Computed values

compound, symmetry, system, functional, remark, result
clean amorphous InGaZnO4 surface, -, "O atom (bonded to 2 H, and to Zn of the surface; donating an H bond to O) of intact adsorbed H2O, at a coverage of 0.86/nm²", HSE06 ΔSCF on r2SCAN+rVV10 geometries, "not checked against measurements; one small patch, and a learned potential made the glass; at best metastable, as a reacted form is lower", O 1s core-level shift with respect to O bound to 2 H atoms in gaseous H2O -0.26 eV
monoclinic ZrO2, P21/c, "Ga on Zr's site, charge -1, atom: O with 1 Ga at 2.11 Å and 3 Zr at 2.14 to 2.29 Å, 2.1 Å from the defect", PBEsol ΔSCF on r2SCAN geometries, such values missed their lab check, ΔEB(O 1s) relative to the same site in the perfect lattice -0.45 eV; O 1s BE shift referenced to the mean over O sites in the pristine host -0.23 eV